First-principles data

crystal	symmetry	case	method	result
Sb2 Se1 Te2	-	2D form, +0.5% biaxial strain in its plane	DFT-PBE	average nearest-neighbor distance 2.980 angstrom; thickness between the outermost atoms 7.250 angstrom; shortest center-to-vertex distance in the Te coordination polyhedron 3.012 angstrom; longest center-to-vertex distance in the Te coordination polyhedron 3.187 angstrom
Na1 O6 Rb1 Ta2	P4/mmm	on the lattice of KNaTa2O6	DFT-PBE	average nearest-neighbor distance 2.155 angstrom; ⟨d⟩ from the Rb site to its 12 NNs 2.868 angstrom
silicon(IV) oxide (SiO2)	Pccn	+3% biaxial strain in the (100) plane, other dimensions held	DFT (r2SCAN)	average nearest-neighbor distance 1.630 angstrom; shortest center-to-vertex distance in the Si coordination polyhedron 1.629 angstrom; longest center-to-vertex distance in the Si coordination polyhedron 1.635 angstrom
N2 O1 Ti2	Cmc2_1	+1.5% uniaxial strain along [100], other dimensions held	DFT-PBEsol	average nearest-neighbor distance 1.851 angstrom; shortest center-to-vertex distance in the O coordination polyhedron 1.821 angstrom; longest center-to-vertex distance in the O coordination polyhedron 1.821 angstrom
As3 Fe2 Mn3 Ru1	Amm2	+1.6% uniaxial strain along [100], other dimensions held	DFT-PBE	average nearest-neighbor distance 2.455 angstrom; shortest center-to-vertex distance in the Mn coordination polyhedron 2.521 angstrom; longest center-to-vertex distance in the Mn coordination polyhedron 2.898 angstrom
VTe2	-	sheet, +1.5% uniaxial strain in its plane, at right angles to a shortest lattice vector	DFT-PBE	average nearest-neighbor distance 2.708 angstrom; thickness between the outermost atoms 3.447 angstrom; shortest center-to-vertex distance in the Te coordination polyhedron 2.708 angstrom; longest center-to-vertex distance in the Te coordination polyhedron 2.721 angstrom; resulting in-plane strain in the transverse direction -0.308 %
WMoS4	-	sheet, +1.5% uniaxial strain along a shortest lattice vector, other dimensions held	DFT-PBE	average nearest-neighbor distance 2.414 angstrom; thickness between the outermost atoms 3.117 angstrom; shortest center-to-vertex distance in the Mo coordination polyhedron 2.419 angstrom; longest center-to-vertex distance in the Mo coordination polyhedron 2.424 angstrom
Hf1 S4 Zr1	P2/m	on the lattice of HfTiS4	PBE+D3(BJ)	average nearest-neighbor distance 2.510 angstrom; ⟨d⟩ from the Zr site to its 6 NNs 2.525 angstrom
Al2 S1 Se1	-	2D form, +3% biaxial strain in its plane	DFT-PBEsol	average nearest-neighbor distance 2.411 angstrom; thickness between the outermost atoms 4.720 angstrom; shortest center-to-vertex distance in the Se coordination polyhedron 2.453 angstrom; longest center-to-vertex distance in the Se coordination polyhedron 2.453 angstrom
O6 Pb1 Sr2 Zr1	P4/mmm	on the lattice of Sr2TiZrO6	DFT-PBEsol	average nearest-neighbor distance 2.166 angstrom; ⟨d⟩ from the Pb site to its 6 NNs 2.022 angstrom
As3 Bi2 Br3 Sc2	C2/m	on the lattice of Sc2Bi2As3I3	PBE+D3(BJ)	average nearest-neighbor distance 2.756 angstrom; mean first-shell distance at the Br site 3.100 angstrom
Mo1 Se1 Ta1 Te3	-	2D form	DFT (r2SCAN)	average nearest-neighbor distance 2.659 angstrom; thickness between the outermost atoms 3.694 angstrom; lattice parameter a 3.581 angstrom; b-axis length 6.197 angstrom; ⟨d⟩ from the Ta site to its 6 NNs 2.743 angstrom